First-principles data

SrScInBr6 in P-31c
functional: r2SCAN+rVV10
electron density of states mass: 4.2 m_e
effective density of conduction states at 300 K: 2.2e+20 per cm³
distance to the next conduction band: 0.02 eV
hole mass: 0.70 m_e
hole density of states mass: 0.67 m_e
effective density of valence states at 300 K: 1.4e+19 per cm³